monoclinic YP5 (space group P2_1/m), under uniaxial strain of +1% in the [100] direction | HSE06 | calculated Eg 0.7 eV
tetragonal Lu5FeAg4 (space group P4/mmm), cell parameters taken from Sc5FeAg4 | HSE06 | calculated Eg 0.0 eV
cubic Be4FeSi (space group F-43m) | HSE06 | calculated Eg 1.2 eV
triclinic C9H5N (space group P-1), ε_biax = +3% in the (010) plane | HSE06+D3(BJ) (remark: doubtful: the cell may not be fully relaxed) | calculated Eg 3.8 eV
trigonal RbCdSbCl6 (space group P312), ε_biax = +2.4% in the (0001) plane | ωB97X | calculated Eg 8.6 eV
trigonal HfTi2C2 (space group P3m1) | HSE06 | calculated Eg 0.0 eV
monoclinic Ti2P2O9 (space group P2_1/c), under uniaxial strain of -1.6% in the [010] direction | r2SCAN | calculated Eg 3.5 eV
monoclinic Cu2HgGeSe3Te (space group Cm), under uniaxial strain of +1.2% in the [010] direction | PBEsol | calculated Eg 0.0 eV
monoclinic Ru7Sn3 (space group C2/m) | HSE12s | calculated Eg 0.0 eV
CaZnSSe (space group R3m) | r2SCAN | calculated Eg 2.2 eV
triclinic ordered FrBr0.2Cl0.2I0.6 (space group P1), ordered, space group Cm, 42% unlike pairs | HSE06 | calculated Eg 4.5 eV
cubic CoCu3 (space group Pm-3m), all spins aligned parallel | HSE06 | calculated Eg 0.0 eV